Crystal & Space group & System & Theory & Result \\
\hline
CaLaMg4 & Immm & - & PET-OMat-S (machine-learned potential) & GH 13.82 GPa; E_VRH 35.41 GPa; Poisson's ratio νH in the Hill approximation 0.281; polycrystalline longitudinal elastic wave velocity vl 4.157 km s⁻¹; shear sound speed (polycrystalline) 2.293 km s⁻¹; θD from elastic constants 247.4 K \\
HfN2OZr & I4mm, tetragonal & - & DFT-LDA & GH 39.15 GPa; E_VRH 109.2 GPa; elastic stiffness constant C11 208.3 GPa; elastic stiffness constant C12 148.2 GPa; elastic stiffness constant C13 141.2 GPa \\
Ag2Cu5 & I4/mmm, tetragonal & - & EAM (force field) & GH 29.18 GPa; E_VRH 80.69 GPa; elastic stiffness constant C11 139.8 GPa; elastic stiffness constant C12 84.53 GPa; elastic stiffness constant C13 122.1 GPa; elastic stiffness constant C33 154.1 GPa \\
As4Mg & P21/c, monoclinic & - & PET-MAD-S 1.6+D3(BJ) (machine-learned potential) & GH 30.60 GPa; E_VRH 74.68 GPa; highest Γ-point phonon frequency of the simulation cell 285.8 cm^-1; Poisson's ratio νH in the Hill approximation 0.220; polycrystalline longitudinal elastic wave velocity vl 4.230 km s⁻¹; shear sound speed (polycrystalline) 2.534 km s⁻¹ \\
BeCaSe2 & Cm, monoclinic & - & PET-OMAD-S (machine-learned potential) & GH 18.08 GPa; E_VRH 47.83 GPa; Poisson's ratio νH in the Hill approximation 0.323; polycrystalline longitudinal elastic wave velocity vl 4.248 km s⁻¹; shear sound speed (polycrystalline) 2.174 km s⁻¹; θD from elastic constants 257.0 K \\
Au3PdPt2 & P-3m1, trigonal & - & PET-OMAD-S (machine-learned potential) & GH 42.48 GPa; E_VRH 119.3 GPa; elastic stiffness constant C11 299.6 GPa; elastic stiffness constant C12 177.2 GPa; elastic stiffness constant C13 161.4 GPa; elastic stiffness constant C33 270.4 GPa \\
CaO6TeZr & P312, trigonal & - & PET-MAD-S 1.6 (machine-learned potential) & GH 49.90 GPa; E_VRH 128.6 GPa; elastic stiffness constant C11 242.3 GPa; elastic stiffness constant C12 119.1 GPa; elastic stiffness constant C13 51.39 GPa; elastic stiffness constant C33 102.6 GPa \\
C2N2S2Zn & C2/m, monoclinic & - & r2SCAN+rVV10 & GH 12.69 GPa; E_VRH 32.63 GPa; highest Γ-point phonon frequency of the simulation cell 2183 cm^-1; Poisson's ratio νH in the Hill approximation 0.286 \\
AlGa5NP5 & Cm, monoclinic & - & DFT (PBEsol) & GH 51.75 GPa; E_VRH 130.5 GPa; highest Γ-point phonon frequency of the simulation cell 534.1 cm^-1; Poisson's ratio νH in the Hill approximation 0.261; Vickers hardness (empirical model) 7.814 GPa; polycrystalline longitudinal elastic wave velocity vl 6.277 km s⁻¹ \\
CaCl2 & Pbcn, orthorhombic & - & PET-OMAD-S (machine-learned potential) & GH 10.06 GPa; E_VRH 27.15 GPa; E − E(Pnnm) -0.440 meV atom⁻¹; Poisson's ratio νH in the Hill approximation 0.350; polycrystalline longitudinal elastic wave velocity vl 4.376 km s⁻¹; shear sound speed (polycrystalline) 2.102 km s⁻¹ \\
Mg2ScWSO5 & P1 & - & PET-OMAD-S (machine-learned potential) & GH 53.52 GPa; E_VRH 142.6 GPa; highest Γ-point phonon frequency of the simulation cell 702.3 cm^-1; mixing enthalpy with respect to R3 Mg2ScWO6 and R3 Mg2ScWS6 65.08 meV atom⁻¹; Poisson's ratio νH in the Hill approximation 0.332; polycrystalline longitudinal elastic wave velocity vl 6.347 km s⁻¹ \\
AsCaHMg & P4/nmm, tetragonal & - & PET-OMAD-S (machine-learned potential) & GH 34.29 GPa; E_VRH 82.31 GPa; elastic stiffness constant C11 124.6 GPa; elastic stiffness constant C12 -8.04 GPa; elastic stiffness constant C13 29.67 GPa; elastic stiffness constant C33 64.27 GPa \\
MgAl2Se4 & P-42m & - & DFT (PBEsol) & GH 19.20 GPa; E_VRH 49.84 GPa; elastic stiffness constant C11 61.18 GPa; elastic stiffness constant C12 45.70 GPa; elastic stiffness constant C13 27.45 GPa \\
LiRhTe2 & P-3m1 & - & PET-MAD-S 1.6 (machine-learned potential) & GH 29.35 GPa; E_VRH 74.43 GPa; elastic stiffness constant C11 117.9 GPa; elastic stiffness constant C12 45.81 GPa; elastic stiffness constant C13 34.58 GPa; elastic stiffness constant C33 55.49 GPa \\
CaF4Hg & P4/nmm, tetragonal & 2 + 2 superlattice & DFT (PBEsol) & GH 26.86 GPa; E_VRH 73.60 GPa; Poisson's ratio νH in the Hill approximation 0.370; polycrystalline longitudinal elastic wave velocity vl 4.529 km s⁻¹; shear sound speed (polycrystalline) 2.057 km s⁻¹; θD from elastic constants 287.8 K \\
Al3As3GaSb & Pmm2, orthorhombic & - & PET-MAD-S 1.6 (machine-learned potential) & GH 36.18 GPa; E_VRH 91.01 GPa; Poisson's ratio νH in the Hill approximation 0.258; Vickers hardness (empirical model) 5.464 GPa; polycrystalline longitudinal elastic wave velocity vl 5.127 km s⁻¹; shear sound speed (polycrystalline) 2.929 km s⁻¹ \\
Ti8CO & Fm-3m & - & MACE-MPA-0 (machine-learned potential) & GH 62.97 GPa; E_VRH 165.4 GPa; highest Γ-point phonon frequency of the simulation cell 553.0 cm^-1; mixing enthalpy with respect to Pm-3m Ti4O and Pm-3m Ti4C -11.54 meV atom⁻¹; Poisson's ratio νH in the Hill approximation 0.313; polycrystalline longitudinal elastic wave velocity vl 7.005 km s⁻¹ \\
Sr3Sc2O5Te & P4/mmm & - & DFT (PBEsol) & GH 47.75 GPa; E_VRH 121.4 GPa; elastic stiffness constant C11 174.2 GPa; elastic stiffness constant C12 98.28 GPa; elastic stiffness constant C13 46.34 GPa \\
AlNbO4 & F-43m, cubic & - & DFT (PBEsol) & GH 20.56 GPa; E_VRH 57.53 GPa; elastic stiffness constant C11 112.8 GPa; elastic stiffness constant C12 86.46 GPa; elastic stiffness constant C44 27.71 GPa \\
YLi5F8 & I-4m2 & - & DFT (PBEsol) & GH 34.05 GPa; E_VRH 88.88 GPa; elastic stiffness constant C11 128.5 GPa; elastic stiffness constant C12 42.42 GPa; elastic stiffness constant C13 49.49 GPa; elastic stiffness constant C33 147.2 GPa \\
AsBiLu2O8 & C2, monoclinic & - & SevenNet-0 (machine-learned potential) & GH 26.45 GPa; E_VRH 74.50 GPa; Poisson's ratio νH in the Hill approximation 0.408; polycrystalline longitudinal elastic wave velocity vl 4.476 km s⁻¹; shear sound speed (polycrystalline) 1.764 km s⁻¹; θD from elastic constants 257.2 K \\
CsMg2Cd2Bi3 & P4mm & - & DFT (PBEsol) & GH 7.10 GPa; E_VRH 19.33 GPa; elastic stiffness constant C11 47.47 GPa; elastic stiffness constant C12 14.41 GPa; elastic stiffness constant C13 16.19 GPa; elastic stiffness constant C33 26.95 GPa \\
C3HfTa2 & Immm, orthorhombic & - & SevenNet-0 (machine-learned potential) & GH 131.8 GPa; E_VRH 345.4 GPa; Poisson's ratio νH in the Hill approximation 0.310; polycrystalline longitudinal elastic wave velocity vl 5.902 km s⁻¹; shear sound speed (polycrystalline) 3.096 km s⁻¹; θD from elastic constants 455.4 K \\
PbS5Sn4 & R-3m, rhombohedral & - & PET-OMat-S (machine-learned potential) & GH 25.47 GPa; E_VRH 65.94 GPa; elastic stiffness constant C11 86.02 GPa; elastic stiffness constant C12 30.03 GPa; elastic stiffness constant C13 44.44 GPa; elastic stiffness constant C33 72.17 GPa \\